Simulation summary

* GaAl₃As₂Sb₂ (#8): PET-OMat-S (machine-learned potential) energy of formation -0.27 eV/atom
* Co2Al3Ga (Pn-3m): HSE06 (remark: doubtful: it includes the strain energy of another functional's geometry) energy of formation -0.07 eV/atom
* Hf₂TaSe₆ (#148), nanosheet, 1L: rVV10 energy of formation -0.96 eV/atom
* ScIn₂AlN₄ (#82): r2SCAN energy of formation -0.88 eV/atom
* Pd₂₅Ge₉ (#147): vdW-DF-cx (remark: doubtful: it includes the strain energy of another functional's geometry) energy of formation -0.44 eV/atom
* strontium pyroantimonate (#63): PBEsol energy of formation -2.13 eV/atom
* LiScPdGe (#216): HSE06 (remark: doubtful: it includes the strain energy of another functional's geometry) energy of formation -0.88 eV/atom
* Zr₂TiTe₆ (#12), nanosheet, 1L: r2SCAN+rVV10 energy of formation -0.88 eV/atom